Computed values

harmonic transition-state theory on rev-vdW-DF2 run on conversion of adsorbed CH3C(CH)N and adsorbed oxygen into adsorbed CH3C(C)N and adsorbed OH on Mo(321) (remark: this method missed its lab check on barriers) finished: log10 k_fwd (s⁻¹ per site, unit coverages) at 200 °C = -0.2, log10 k_fwd (s⁻¹ per site, unit coverages) at 300 °C = 2.0, log10 k_fwd (s⁻¹ per site, unit coverages) at 400 °C = 3.6, log10 of the backward rate constant in site⁻¹ s⁻¹ at 300 °C and unit coverages = 6.2
harmonic transition-state theory on RPBE//rev-vdW-DF2 run on Ru–CH2CHCHCH bond cleavage in adsorbed Ru(CH2CHCHCH), giving Ru* + CH2CHCHCH*, on Ru(10-11) (remark: the barrier may be too low, as DFT didn't follow the whole path) finished: log10 k_fwd (s⁻¹) at 200 °C = 3.0, log10 k_fwd (s⁻¹) at 300 °C = 4.7, log10 k_fwd (s⁻¹) at 400 °C = 5.9, log10 of the backward rate constant in site⁻¹ s⁻¹ at 300 °C and unit coverages = 4.8
harmonic transition-state theory on optB88-vdW//rev-vdW-DF2 run on reaction ZrCpCl2* → ZrCpCl* + Cl* on Si-terminated ZrSi2(021) (axes c < a < b) (remark: the same calculation in rev-vdW-DF2 missed its lab check on barriers) finished: log10 k_fwd (s⁻¹) at 200 °C = 4.2, log10 k_fwd (s⁻¹) at 300 °C = 5.7, log10 k_fwd (s⁻¹) at 400 °C = 6.8, log10 of the backward rate constant in site⁻¹ s⁻¹ at 300 °C and unit coverages = 7.0
harmonic transition-state theory on optB88-vdW//rev-vdW-DF2 run on *CoCl2 → *CoCl + *Cl on the Co/Si-terminated CoSi2(110) facet (remark: the same calculation in rev-vdW-DF2 missed its lab check on barriers; it probably has a faster way to split) finished: log10 k_fwd (s⁻¹) at 200 °C = 10.0, log10 k_fwd (s⁻¹) at 300 °C = 10.6, log10 k_fwd (s⁻¹) at 400 °C = 11.1, log10 of the backward rate constant in site⁻¹ s⁻¹ at 300 °C and unit coverages = 4.0, log10 of the reaction probability per gas-surface collision at 300 °C = 0.0
harmonic transition-state theory on rev-vdW-DF2 run on the reaction MoI4* → MoI3* + I* on Si-terminated tetragonal MoSi2(112) (remark: this method missed its lab check on barriers; it probably has a faster way to split; no saddle, as the path falls straight to the products; further bonds break past the saddle) finished: log10 k_fwd (s⁻¹) at 200 °C = 12.3, log10 k_fwd (s⁻¹) at 300 °C = 12.3, log10 k_fwd (s⁻¹) at 400 °C = 12.3, log10 of the backward rate constant in site⁻¹ s⁻¹ at 300 °C and unit coverages = -4.4, log10 of the reaction probability per gas-surface collision at 300 °C = 0.0
harmonic transition-state theory on RPBE//rev-vdW-DF2 run on reaction Ni(NO)* → Ni* + NO* on Si-terminated NiSi2(111) finished: log10 k_fwd (s⁻¹) at 200 °C = 3.3, log10 k_fwd (s⁻¹) at 300 °C = 4.7, log10 k_fwd (s⁻¹) at 400 °C = 5.6
harmonic transition-state theory on r²SCAN+rVV10//rev-vdW-DF2 run on CHNH2(a) → CNH2(a) + H(a) on the Si-terminated (10-12) face of TaSi2 (remark: the same calculation in rev-vdW-DF2 missed its lab check on barriers; the surface itself rearranges) finished: log10 k_fwd (s⁻¹) at 200 °C = 4.3, log10 k_fwd (s⁻¹) at 300 °C = 5.9, log10 k_fwd (s⁻¹) at 400 °C = 7.0, log10 of the backward rate constant in site⁻¹ s⁻¹ at 300 °C and unit coverages = 4.6
harmonic transition-state theory on rev-vdW-DF2 run on reaction Ni(dmap)2* + H* → Ni(dmap)* + Hdmap* on Al/Ni-terminated NiAl(110), Hdmap: 1-dimethylamino-2-propanol, dmap: 1-dimethylamino-2-propoxide (remark: this method missed its lab check on barriers; a lower path, on which other bonds change too, may exist; only an estimate, as no saddle converged) finished: log10 k_fwd (s⁻¹ per site, unit coverages) at 200 °C = 9.6, log10 k_fwd (s⁻¹ per site, unit coverages) at 300 °C = 10.4, log10 k_fwd (s⁻¹ per site, unit coverages) at 400 °C = 10.9, log10 of the backward rate constant in site⁻¹ s⁻¹ at 300 °C and unit coverages = 4.8
harmonic transition-state theory on rev-vdW-DF2 run on reaction CH3C* → CH3* + C* on N-terminated ε-TaN(10-11) (remark: this method missed its lab check on barriers) finished: log10 k_fwd (s⁻¹) at 200 °C = -5.1, log10 k_fwd (s⁻¹) at 300 °C = -2.0, log10 k_fwd (s⁻¹) at 400 °C = 0.3, log10 of the backward rate constant in site⁻¹ s⁻¹ at 300 °C and unit coverages = 2.8
harmonic transition-state theory on RPBE//rev-vdW-DF2 run on CH2NH* → CH2* + NH* on Si-terminated Mo5Si3(110) (remark: a much lower path may exist) finished: log10 k_fwd (s⁻¹) at 200 °C = -4.1, log10 k_fwd (s⁻¹) at 300 °C = -1.0, log10 k_fwd (s⁻¹) at 400 °C = 1.2, log10 of the backward rate constant in site⁻¹ s⁻¹ at 300 °C and unit coverages = -6.9, log10 of the reaction probability per gas-surface collision at 300 °C = -7.7
harmonic transition-state theory on rev-vdW-DF2 run on CH3CH2CH2CH(a) → CH3CH2CH2C(a) + H(a) on the Al-terminated (110) face of Al3Ti (remark: this method missed its lab check on barriers) finished: log10 k_fwd (s⁻¹) at 200 °C = 9.1, log10 k_fwd (s⁻¹) at 300 °C = 9.8, log10 k_fwd (s⁻¹) at 400 °C = 10.3, log10 of the backward rate constant in site⁻¹ s⁻¹ at 300 °C and unit coverages = 10.6
harmonic transition-state theory on r²SCAN+rVV10//rev-vdW-DF2 run on *CH3Cl → *CH3 + *Cl on the Ni/Si-terminated NiSi(111) facet (remark: the same calculation in rev-vdW-DF2 missed its lab check on barriers) finished: log10 k_fwd (s⁻¹) at 200 °C = 9.9, log10 k_fwd (s⁻¹) at 300 °C = 10.5, log10 k_fwd (s⁻¹) at 400 °C = 10.9, log10 of the backward rate constant in site⁻¹ s⁻¹ at 300 °C and unit coverages = -13.2, log10 of the reaction probability per gas-surface collision at 300 °C = -0.6
harmonic transition-state theory on rev-vdW-DF2 run on dissociation of adsorbed Ti(CH3)2 into adsorbed Ti(CH3) and CH3 on Si-terminated C49 TiSi2(021) (lattice parameters a < c < b) (remark: this method missed its lab check on barriers; a bond is so stretched that an adsorbate may be little more than its pieces; the path may not begin at the reactant's pose; DFT didn't follow the whole path) finished: log10 k_fwd (s⁻¹) at 200 °C = 11.4, log10 k_fwd (s⁻¹) at 300 °C = 11.7, log10 k_fwd (s⁻¹) at 400 °C = 12.0
harmonic transition-state theory on r²SCAN+rVV10//rev-vdW-DF2 run on the reaction Cu(hfac)2* + H* → Cu(hfac)* + Hhfac* on Al-terminated θ-CuAl2(001), Hhfac: hexafluoroacetylacetone (enol), hfac: hexafluoroacetylacetonate (remark: the same calculation in rev-vdW-DF2 missed its lab check on barriers) finished: log10 k_fwd (s⁻¹ per site, unit coverages) at 200 °C = 0.6, log10 k_fwd (s⁻¹ per site, unit coverages) at 300 °C = 2.7, log10 k_fwd (s⁻¹ per site, unit coverages) at 400 °C = 4.2, log10 of the backward rate constant in site⁻¹ s⁻¹ at 300 °C and unit coverages = 0.0
harmonic transition-state theory on rev-vdW-DF2 run on the reaction AlH2I* → AlH2* + I* on Cu(111) (remark: this method missed its lab check on barriers) finished: log10 k_fwd (s⁻¹) at 200 °C = 12.1, log10 k_fwd (s⁻¹) at 300 °C = 12.2, log10 k_fwd (s⁻¹) at 400 °C = 12.2, log10 of the backward rate constant in site⁻¹ s⁻¹ at 300 °C and unit coverages = 12.3, log10 of the reaction probability per gas-surface collision at 300 °C = 0.0
harmonic transition-state theory on rev-vdW-DF2 run on dissociation of adsorbed CH3CH2CH2CH2 into adsorbed CH3CH2CH2CH and H on Ir(111) (remark: this method missed its lab check on barriers) finished: log10 k_fwd (s⁻¹) at 200 °C = 10.3, log10 k_fwd (s⁻¹) at 300 °C = 10.8, log10 k_fwd (s⁻¹) at 400 °C = 11.2, log10 of the backward rate constant in site⁻¹ s⁻¹ at 300 °C and unit coverages = 8.4
harmonic transition-state theory on r²SCAN+rVV10//rev-vdW-DF2 run on the reaction Al(CH2CHCH2)(CH3)2* → Al(CH3)2* + CH2CHCH2* on Al/Ir-terminated IrAl(110) (remark: the same calculation in rev-vdW-DF2 missed its lab check on barriers) finished: log10 k_fwd (s⁻¹) at 200 °C = 9.1, log10 k_fwd (s⁻¹) at 300 °C = 9.8, log10 k_fwd (s⁻¹) at 400 °C = 10.3, log10 of the backward rate constant in site⁻¹ s⁻¹ at 300 °C and unit coverages = 5.9, log10 of the reaction probability per gas-surface collision at 300 °C = 0.0
harmonic transition-state theory on RPBE//rev-vdW-DF2 run on loss of a C atom from CCN* to the Al-terminated Al3Ta(110) surface, leaving CN* + C* (remark: the saddle has no imaginary mode on a rigid slab; the barrier may be too low, as DFT didn't follow the whole path) finished: log10 k_fwd (s⁻¹) at 200 °C = -11.3, log10 k_fwd (s⁻¹) at 300 °C = -7.2, log10 k_fwd (s⁻¹) at 400 °C = -4.2, log10 of the backward rate constant in site⁻¹ s⁻¹ at 300 °C and unit coverages = 5.2
harmonic transition-state theory on optB88-vdW//rev-vdW-DF2 run on decomposition of surface-bound CH2C(CH)C(CH2)CH2 to CH2C(CH2)C(CH)CH* and H* on Ru/Si-terminated CsCl-type RuSi (110) (remark: the same calculation in rev-vdW-DF2 missed its lab check on barriers) finished: log10 k_fwd (s⁻¹) at 200 °C = 6.4, log10 k_fwd (s⁻¹) at 300 °C = 7.6, log10 k_fwd (s⁻¹) at 400 °C = 8.4
harmonic transition-state theory on r²SCAN+rVV10//rev-vdW-DF2 run on H2* → 2 H* on O-precovered Rh(111) (7.9 O/nm²), in-plane cell area 1.01 nm² (remark: the same calculation in rev-vdW-DF2 missed its lab check on clean surfaces' barriers; the layer rearranges into a higher form than its reference, and a lower one may exist; the search may have missed a lower arrangement of the layer; getting through the layer probably has a higher barrier; the slab's lower magnetic state isn't used) finished: log10 k_fwd (s⁻¹) at 200 °C = 10.5, log10 k_fwd (s⁻¹) at 300 °C = 10.4, log10 k_fwd (s⁻¹) at 400 °C = 10.4, log10 of the backward rate constant in site⁻¹ s⁻¹ at 300 °C and unit coverages = 8.7, log₁₀ of the reaction probability per gas-surface collision at 300 °C, without blocking by the layer = -1.1
harmonic transition-state theory on optB88-vdW//rev-vdW-DF2 run on NH2* + CH* formation from CHNH2* on the (210) plane of TiSi with a terminating Si layer (unit cell edges b < c < a) (remark: the same calculation in rev-vdW-DF2 missed its lab check on barriers) finished: log10 k_fwd (s⁻¹) at 200 °C = 3.4, log10 k_fwd (s⁻¹) at 300 °C = 5.2, log10 k_fwd (s⁻¹) at 400 °C = 6.5, log10 of the backward rate constant in site⁻¹ s⁻¹ at 300 °C and unit coverages = 2.7
harmonic transition-state theory on optB88-vdW//rev-vdW-DF2 run on reaction Mo(CH3C(CH2)(CH3)N)((CH3)3CN)(N(CH3)2)2* → Mo((CH3)3CN)(N(CH3)2)2* + CH3C(CH2)(CH3)N* on Si-terminated Mo3Si(110) (remark: the same calculation in rev-vdW-DF2 missed its lab check on barriers) finished: log10 k_fwd (s⁻¹) at 200 °C = -0.5, log10 k_fwd (s⁻¹) at 300 °C = 2.0, log10 k_fwd (s⁻¹) at 400 °C = 3.7, log10 of the backward rate constant in site⁻¹ s⁻¹ at 300 °C and unit coverages = -1.5
harmonic transition-state theory on r²SCAN+rVV10//rev-vdW-DF2 run on dissociation of adsorbed HCOO into adsorbed CO2 and H on Co(0001) (remark: the same calculation in rev-vdW-DF2 missed its lab check on barriers) finished: log10 k_fwd (s⁻¹) at 200 °C = 4.9, log10 k_fwd (s⁻¹) at 300 °C = 6.3, log10 k_fwd (s⁻¹) at 400 °C = 7.3, log10 of the backward rate constant in site⁻¹ s⁻¹ at 300 °C and unit coverages = 5.9
harmonic transition-state theory on r²SCAN+rVV10//rev-vdW-DF2 run on reaction Sc(MeCp)2* → Sc(cyclo[C(CH2)CHCHCHCH])(MeCp)* + H* on Al/Sc-terminated Al3Sc(111) (remark: the same calculation in rev-vdW-DF2 missed its lab check on barriers) finished: log10 k_fwd (s⁻¹) at 200 °C = 1.0, log10 k_fwd (s⁻¹) at 300 °C = 3.1, log10 k_fwd (s⁻¹) at 400 °C = 4.6, log10 of the backward rate constant in site⁻¹ s⁻¹ at 300 °C and unit coverages = 2.8